Calculations on migration of the iron interstitial in β-gallium sesquioxide (space group C2/m) (path: the lowest for long-range travel along one line, charge +2) with hybrid DFT (HSE06) (remark: a rival form or path lies close; not checked against measurements) yield a migration volume (positive if pressure raises the barrier) of -3.8 Å³.
With DFT-PBEsol, we obtain for diffusion of the B_Si-Vac_Si complex in fluorite-type cobalt disilicide (path: the lowest for long-range travel) (remark: a rival form or path lies close; not checked against measurements) a migration volume (positive if pressure raises the barrier) of 2.1 Å³, a slope of the migration barrier with tensile biaxial strain in the (001) plane (minimum over orientations) of -89 meV/%, a slope of the migration barrier with tensile biaxial strain in the (001) plane (maximum over orientations) of 22 meV/%, a slope of the migration barrier with tensile strain under uniaxial stress along [100] (minimum over orientations) of -32 meV/% and a slope of the migration barrier with tensile strain under uniaxial stress along [100] (maximum over orientations) of 37 meV/%.
With RPBE, we obtain for Ru migration by the vacancy mechanism in MnP-type NiSi (space group Pnma) (path: the lowest for long-range travel along one line, on Ni's site, paired with a vacancy of Ni) (remark: a rival form or path lies close; not checked against measurements) a migration volume (positive if pressure raises the barrier) of 2.9 Å³, a slope of the migration barrier with tensile biaxial strain in the (001) plane of -16 meV/% and a slope of the migration barrier with tensile strain under uniaxial stress along [100] of 20 meV/%.
Calculations on Ti migration by the vacancy mechanism in wurtzite ZnO (space group P63mc) (path: the lowest for long-range travel within one plane, on Zn's site, paired with a vacancy of Zn, charge 0) with hybrid DFT (HSE06) (remark: a rival form or path lies close; not checked against measurements) yield a migration volume (positive if pressure raises the barrier) of -7.7 Å³, a slope of the migration barrier with tensile biaxial strain in the (001) plane of 145 meV/%, a slope of the migration barrier with tensile strain under uniaxial stress along [100] (minimum over orientations) of -11 meV/% and a slope of the migration barrier with tensile strain under uniaxial stress along [100] (maximum over orientations) of 105 meV/%.
With DFT-PBEsol, we obtain for diffusion of the Zn_In-Vac_In complex in c-diindium trioxide (path: the lowest for long-range travel, charge -4) (remark: the pair may not be bound; a rival form or path lies close; not checked against measurements) a migration volume (positive if pressure raises the barrier) of 2.9 Å³, a slope of the migration barrier with tensile biaxial strain in the (001) plane (minimum over orientations) of -101 meV/%, a slope of the migration barrier with tensile biaxial strain in the (001) plane (maximum over orientations) of 102 meV/%, a slope of the migration barrier with tensile strain under uniaxial stress along [110] (minimum over orientations) of -69 meV/% and a slope of the migration barrier with tensile strain under uniaxial stress along [110] (maximum over orientations) of 75 meV/%.
Calculations on He migration by the interstitial mechanism in C (space group Fd-3m) (path: the lowest for long-range travel, charge 0) with DFT-PBEsol (remark: the same calculation in r2SCAN missed its lab check) yield a migration volume (positive if pressure raises the barrier) of 1.1 Å³, a slope of the migration barrier with tensile biaxial strain in the (001) plane of -52 meV/%, a slope of the migration barrier with tensile strain under uniaxial stress along [110] (minimum over orientations) of -106 meV/% and a slope of the migration barrier with tensile strain under uniaxial stress along [110] (maximum over orientations) of 55 meV/%.
Calculations on Vac_Nb migration in columbium (path: a nearest-neighbour hop) with RPBE (remark: an unconfirmed saddle; the same calculation in PBEsol missed its lab check) yield a migration volume (positive if pressure raises the barrier) of 0.0 Å³, a slope of the migration barrier with tensile biaxial strain in the (110) plane (minimum over orientations) of -71 meV/%, a slope of the migration barrier with tensile biaxial strain in the (110) plane (maximum over orientations) of 70 meV/% and a slope of the migration barrier with tensile strain under uniaxial stress along [100] of 0 meV/%.
Calculations on O migration by the vacancy mechanism in rock-salt TiC (space group Fm-3m) (path: the lowest for long-range travel, on C's site, paired with a vacancy of C) with DFT-PBEsol (remark: a rival form or path lies close; not checked against measurements) yield a migration volume (positive if pressure raises the barrier) of 5.0 Å³, a slope of the migration barrier with tensile biaxial strain in the (001) plane (minimum over orientations) of -184 meV/%, a slope of the migration barrier with tensile biaxial strain in the (001) plane (maximum over orientations) of -95 meV/%, a slope of the migration barrier with tensile strain under uniaxial stress along [100] (minimum over orientations) of -80 meV/% and a slope of the migration barrier with tensile strain under uniaxial stress along [100] (maximum over orientations) of -8 meV/%.
With DFT (r2SCAN), we obtain for diffusion of the Ga_Al-Vac_Al complex in θ-aluminum(III) oxide (space group C2/m) (path: the lowest for long-range travel along one line, charge -3) (remark: a rival form or path lies close; not checked against measurements) a migration volume (positive if pressure raises the barrier) of -0.9 Å³, a slope of the migration barrier with tensile biaxial strain in the (001) plane of -50 meV/% and a slope of the migration barrier with tensile strain under uniaxial stress along [100] of 41 meV/%.
Calculations on migration of the vanadium interstitial in elemental silicon (path: the lowest for long-range travel, charge +2) with hybrid DFT (HSE06) (remark: the same calculation in r2SCAN missed its lab check) yield a migration volume (positive if pressure raises the barrier) of 7.6 Å³, a slope of the migration barrier with tensile biaxial strain in the (001) plane (minimum over orientations) of -64 meV/%, a slope of the migration barrier with tensile biaxial strain in the (001) plane (maximum over orientations) of -48 meV/%, a slope of the migration barrier with tensile strain under uniaxial stress along [110] (minimum over orientations) of -47 meV/% and a slope of the migration barrier with tensile strain under uniaxial stress along [110] (maximum over orientations) of 2 meV/%.
With DFT (r2SCAN), we obtain for diffusion of the Mg_Ir-Vac_Ir complex in iridium (path: the lowest for long-range travel) (remark: the same calculation in PBEsol missed its lab check) a migration volume (positive if pressure raises the barrier) of 3.4 Å³, a slope of the migration barrier with tensile biaxial strain in the (111) plane (minimum over orientations) of -160 meV/%, a slope of the migration barrier with tensile biaxial strain in the (111) plane (maximum over orientations) of -81 meV/%, a slope of the migration barrier with tensile strain under uniaxial stress along [100] (minimum over orientations) of -194 meV/% and a slope of the migration barrier with tensile strain under uniaxial stress along [100] (maximum over orientations) of 63 meV/%.
Calculations on Au migration by the vacancy mechanism in Rh (space group Fm-3m) (path: the lowest for long-range travel, on Rh's site, paired with a vacancy of Rh) with DFT-PBEsol (remark: this method missed its lab check) yield a migration volume (positive if pressure raises the barrier) of 2.8 Å³, a slope of the migration barrier with tensile biaxial strain in the (111) plane (minimum over orientations) of -93 meV/%, a slope of the migration barrier with tensile biaxial strain in the (111) plane (maximum over orientations) of -60 meV/%, a slope of the migration barrier with tensile strain under uniaxial stress along [100] (minimum over orientations) of -140 meV/% and a slope of the migration barrier with tensile strain under uniaxial stress along [100] (maximum over orientations) of 46 meV/%.
Calculations on diffusion of the Ag_Mo-Vac_Mo complex in molybdenum (path: the lowest for long-range travel) with DFT-PBEsol (remark: this method missed its lab check) yield a migration volume (positive if pressure raises the barrier) of 0.2 Å³, a slope of the migration barrier with tensile biaxial strain in the (110) plane (minimum over orientations) of -59 meV/%, a slope of the migration barrier with tensile biaxial strain in the (110) plane (maximum over orientations) of 65 meV/%, a slope of the migration barrier with tensile strain under uniaxial stress along [100] (minimum over orientations) of -7 meV/% and a slope of the migration barrier with tensile strain under uniaxial stress along [100] (maximum over orientations) of 8 meV/%.
Calculations on P migration by the vacancy mechanism in wurtzite AlN (space group P63mc) (path: the lowest for long-range travel within one plane, on N's site, paired with a vacancy of N, charge +1) with hybrid DFT (HSE06) (remark: a rival form or path lies close; not checked against measurements) yield a migration volume (positive if pressure raises the barrier) of 4.6 Å³, a slope of the migration barrier with tensile biaxial strain in the (001) plane of -21 meV/%, a slope of the migration barrier with tensile strain under uniaxial stress along [100] (minimum over orientations) of -47 meV/% and a slope of the migration barrier with tensile strain under uniaxial stress along [100] (maximum over orientations) of 53 meV/%.
With hybrid DFT (HSE06), we obtain for diffusion of the C_O-Vac_O complex in C-type yttrium sesquioxide (path: the lowest for long-range travel, charge 0) (remark: a rival form or path lies close; not checked against measurements) a migration volume (positive if pressure raises the barrier) of 9.9 Å³, a slope of the migration barrier with tensile biaxial strain in the (001) plane (minimum over orientations) of -209 meV/%, a slope of the migration barrier with tensile biaxial strain in the (001) plane (maximum over orientations) of 7 meV/%, a slope of the migration barrier with tensile strain under uniaxial stress along [110] (minimum over orientations) of -95 meV/% and a slope of the migration barrier with tensile strain under uniaxial stress along [110] (maximum over orientations) of 15 meV/%.
With hybrid DFT (HSE06), we obtain for migration of the helium interstitial in germanium (path: the lowest for long-range travel, charge 0) (remark: the same calculation in r2SCAN missed its lab check) a migration volume (positive if pressure raises the barrier) of 2.6 Å³, a slope of the migration barrier with tensile biaxial strain in the (001) plane of -15 meV/%, a slope of the migration barrier with tensile strain under uniaxial stress along [110] (minimum over orientations) of -24 meV/% and a slope of the migration barrier with tensile strain under uniaxial stress along [110] (maximum over orientations) of 9 meV/%.
With hybrid DFT (HSE06), we obtain for diffusion of the Si_In-Vac_In complex in indium monophosphide (path: the lowest for long-range travel, charge -2) (remark: the same calculation in r2SCAN missed its lab check) a migration volume (positive if pressure raises the barrier) of -4.2 Å³, a slope of the migration barrier with tensile biaxial strain in the (001) plane (minimum over orientations) of -48 meV/%, a slope of the migration barrier with tensile biaxial strain in the (001) plane (maximum over orientations) of 147 meV/%, a slope of the migration barrier with tensile strain under uniaxial stress along [110] (minimum over orientations) of -24 meV/% and a slope of the migration barrier with tensile strain under uniaxial stress along [110] (maximum over orientations) of 74 meV/%.
Calculations on migration of the palladium interstitial in hafnium zirconate (space group Pc) (an ordered alloy, path: the lowest for long-range travel along one line, charge 0) with DFT (r2SCAN) (remark: a rival form or path lies close; not checked against measurements) yield a migration volume (positive if pressure raises the barrier) of 4.2 Å³, a slope of the migration barrier with tensile biaxial strain in the (001) plane of -173 meV/% and a slope of the migration barrier with tensile strain under uniaxial stress along [100] of -72 meV/%.
Calculations on diffusion of the P_Si-Vac_Si complex in C54 titanium disilicide (space group Fddd) (path: the lowest for long-range travel along one line) with DFT (r2SCAN) (remark: a rival form or path lies close; not checked against measurements) yield a migration volume (positive if pressure raises the barrier) of 2.0 Å³, a slope of the migration barrier with tensile biaxial strain in the (001) plane of -30 meV/% and a slope of the migration barrier with tensile strain under uniaxial stress along [100] of -37 meV/%.
With hybrid DFT (HSE06), we obtain for migration of the hydrogen interstitial in sinoite (disilicon dinitride oxide) (path: the lowest for long-range travel along one line, charge +1) (remark: a rival form or path lies close; not checked against measurements) a migration volume (positive if pressure raises the barrier) of 3.6 Å³, a slope of the migration barrier with tensile biaxial strain in the (001) plane of -39 meV/% and a slope of the migration barrier with tensile strain under uniaxial stress along [100] of 21 meV/%.
With DFT (r2SCAN), we obtain for diffusion of the Al_Ru-Vac_Ru complex in elemental ruthenium (path: the lowest for long-range travel) (remark: a rival form or path lies close; the same calculation in PBEsol missed its lab check) a migration volume (positive if pressure raises the barrier) of 1.7 Å³, a slope of the migration barrier with tensile biaxial strain in the (001) plane of -86 meV/%, a slope of the migration barrier with tensile strain under uniaxial stress along [100] (minimum over orientations) of -66 meV/% and a slope of the migration barrier with tensile strain under uniaxial stress along [100] (maximum over orientations) of 26 meV/%.
With DFT (r2SCAN), we obtain for Sn migration by the vacancy mechanism in Ta (space group Im-3m) (path: the lowest for long-range travel, on Ta's site, paired with a vacancy of Ta) (remark: a rival form or path lies close; the same calculation in PBEsol missed its lab check) a migration volume (positive if pressure raises the barrier) of 0.3 Å³, a slope of the migration barrier with tensile biaxial strain in the (110) plane (minimum over orientations) of -59 meV/%, a slope of the migration barrier with tensile biaxial strain in the (110) plane (maximum over orientations) of 39 meV/%, a slope of the migration barrier with tensile strain under uniaxial stress along [100] (minimum over orientations) of -9 meV/% and a slope of the migration barrier with tensile strain under uniaxial stress along [100] (maximum over orientations) of 3 meV/%.
With DFT-PBEsol, we obtain for migration of the zinc interstitial in cuprite (red copper oxide) (path: the lowest for long-range travel, charge 0) (remark: a rival form or path lies close; not checked against measurements) a migration volume (positive if pressure raises the barrier) of 4.8 Å³, a slope of the migration barrier with tensile biaxial strain in the (001) plane (minimum over orientations) of -17 meV/%, a slope of the migration barrier with tensile biaxial strain in the (001) plane (maximum over orientations) of 4 meV/%, a slope of the migration barrier with tensile strain under uniaxial stress along [110] (minimum over orientations) of -54 meV/% and a slope of the migration barrier with tensile strain under uniaxial stress along [110] (maximum over orientations) of 50 meV/%.
Calculations on migration of the hafnium interstitial in α-quartz silicon(IV) oxide (path: the lowest for long-range travel along one line, charge +4) with DFT (r2SCAN) (remark: depends on the cell's size; a rival form or path lies close; not checked against measurements) yield a migration volume (positive if pressure raises the barrier) of 9.2 Å³, a slope of the migration barrier with tensile biaxial strain in the (001) plane of -140 meV/%, a slope of the migration barrier with tensile strain under uniaxial stress along [100] (minimum over orientations) of -82 meV/% and a slope of the migration barrier with tensile strain under uniaxial stress along [100] (maximum over orientations) of -34 meV/%.
Calculations on P migration by the interstitial mechanism in zinc-blende AlAs (space group F-43m) (path: the lowest for long-range travel, charge +1) with hybrid DFT (HSE06) (remark: a rival form or path lies close; a doubtful electronic state; not checked against measurements) yield a migration volume (positive if pressure raises the barrier) of 0.1 Å³, a slope of the migration barrier with tensile biaxial strain in the (001) plane (minimum over orientations) of -18 meV/%, a slope of the migration barrier with tensile biaxial strain in the (001) plane (maximum over orientations) of 8 meV/%, a slope of the migration barrier with tensile strain under uniaxial stress along [110] (minimum over orientations) of -67 meV/% and a slope of the migration barrier with tensile strain under uniaxial stress along [110] (maximum over orientations) of 49 meV/%.
With hybrid DFT (HSE06), we obtain for diffusion of the Zr_La-Vac_La complex in hexagonal lanthanum sesquioxide (path: the lowest for long-range travel within one plane, charge -2) (remark: a rival form or path lies close; not checked against measurements) a migration volume (positive if pressure raises the barrier) of 8.8 Å³, a slope of the migration barrier with tensile biaxial strain in the (001) plane of -41 meV/%, a slope of the migration barrier with tensile strain under uniaxial stress along [100] (minimum over orientations) of -40 meV/% and a slope of the migration barrier with tensile strain under uniaxial stress along [100] (maximum over orientations) of 10 meV/%.
Calculations on Cu migration by the interstitial mechanism in monoclinic ZrO2 (space group P21/c) (path: the lowest for long-range travel, charge +2) with hybrid DFT (HSE06) (remark: a rival form or path lies close; not checked against measurements) yield a migration volume (positive if pressure raises the barrier) of 7.3 Å³.
Calculations on migration of the tin interstitial in 4H-carborundum (path: the lowest for long-range travel within one plane, charge +2) with DFT (r2SCAN) (remark: a rival form or path lies close; not checked against measurements) yield a migration volume (positive if pressure raises the barrier) of 2.3 Å³, a slope of the migration barrier with tensile biaxial strain in the (001) plane of -194 meV/%, a slope of the migration barrier with tensile strain under uniaxial stress along [100] (minimum over orientations) of -146 meV/% and a slope of the migration barrier with tensile strain under uniaxial stress along [100] (maximum over orientations) of 59 meV/%.
With RPBE, we obtain for F migration by the vacancy mechanism in rock-salt TiN (space group Fm-3m) (path: the lowest for long-range travel, on N's site, paired with a vacancy of N) (remark: a rival form or path lies close; not checked against measurements) a migration volume (positive if pressure raises the barrier) of 5.5 Å³, a slope of the migration barrier with tensile biaxial strain in the (001) plane (minimum over orientations) of -174 meV/%, a slope of the migration barrier with tensile biaxial strain in the (001) plane (maximum over orientations) of -96 meV/%, a slope of the migration barrier with tensile strain under uniaxial stress along [100] (minimum over orientations) of -93 meV/% and a slope of the migration barrier with tensile strain under uniaxial stress along [100] (maximum over orientations) of -29 meV/%.
Calculations on diffusion of the F_O-Vac_O complex in monoclinic hafnium(IV) oxide (space group P21/c) (path: the lowest for long-range travel within one plane, charge +3) with DFT (r2SCAN) (remark: the pair may not be bound; a rival form or path lies close; not checked against measurements) yield a migration volume (positive if pressure raises the barrier) of -2.7 Å³, a slope of the migration barrier with tensile biaxial strain in the (001) plane of 13 meV/% and a slope of the migration barrier with tensile strain under uniaxial stress along [100] of 8 meV/%.
Calculations on migration of the nitrogen interstitial in wolfram (path: the lowest for long-range travel) with RPBE (remark: the same calculation in PBEsol missed its lab check) yield a migration volume (positive if pressure raises the barrier) of 1.7 Å³, a slope of the migration barrier with tensile biaxial strain in the (110) plane (minimum over orientations) of -56 meV/%, a slope of the migration barrier with tensile biaxial strain in the (110) plane (maximum over orientations) of 2 meV/%, a slope of the migration barrier with tensile strain under uniaxial stress along [100] (minimum over orientations) of -41 meV/% and a slope of the migration barrier with tensile strain under uniaxial stress along [100] (maximum over orientations) of 40 meV/%.
With DFT-PBEsol, we obtain for migration of the tin interstitial in gallium mononitride (path: the lowest for long-range travel within one plane, charge +2) (remark: a rival form or path lies close; not checked against measurements) a migration volume (positive if pressure raises the barrier) of -0.7 Å³, a slope of the migration barrier with tensile biaxial strain in the (001) plane of -90 meV/%, a slope of the migration barrier with tensile strain under uniaxial stress along [100] (minimum over orientations) of -83 meV/% and a slope of the migration barrier with tensile strain under uniaxial stress along [100] (maximum over orientations) of 10 meV/%.